Computed values

PbCdSTe in P3m1 | r2SCAN meta-GGA | mean electron effective mass: 0.42 electron masses
SrGaTlS4 in P4/nbm | DFT (PBEsol) | mean electron effective mass: 0.30 electron masses
Ca4TeSF4 in C2/m | MS1 | mean electron effective mass: 0.64 electron masses
MgZnCdSe2Te in Cm | HISS | mean electron effective mass: 0.15 electron masses
CaMgH2N2 in Pnnm | DFT (PBEsol) | mean electron effective mass: 0.27 electron masses
SnGe4Si7 in P3m1 | HSE06 hybrid DFT (remark: doubtful: the gap is so narrow that the bands may be inverted) | mean electron effective mass: 0.27 electron masses
CsRbPdCl4 in Pmmm | r2SCAN+SOC (remark: doubtful) | mean electron effective mass: 1.47 electron masses
ordered PbSe0.5S1.5 in Pm | r2SCAN meta-GGA | mean electron effective mass: 0.57 electron masses
ordered Mg0.5Cd0.5HOCl in P3m1 | DFT (PBEsol) | mean electron effective mass: 0.38 electron masses
Fr2PI5 in I4mm | r2SCAN meta-GGA | mean electron effective mass: 0.63 electron masses
Al4SnSiS2 in I-4 | DFT (PBEsol) | mean electron effective mass: 0.33 electron masses
NaAg3SnSe4 in P-43m | r2SCAN meta-GGA (remark: doubtful) | mean electron effective mass: 0.28 electron masses
KRhSe2 in R-3m | revTPSS | mean electron effective mass: 0.31 electron masses
SrPbHg2O2S2 in P3m1 | rVV10 | mean electron effective mass: 0.26 electron masses
ZrSn2S5Se in Cm | rVV10 (remark: doubtful: the gap is so narrow that the bands may be inverted) | mean electron effective mass: 0.68 electron masses
LiCa2AgF6 in R3 | DFT (PBEsol) | mean electron effective mass: 0.65 electron masses